Calculated properties

According to DFT (PBEsol), the a fault with a vector of about [0.67 -0.33 0.16], which began as the Al-rich antiphase boundary on (1 1 1) with displacement vector 1/2[1 -1 1] in CsCl-type IrAl (remark: not checked against measurements; it slid to another displacement vector as it relaxed) has a γ$_{APB}$, Δμ_Al = 0 relative to elemental Al of -0.115 J m-2.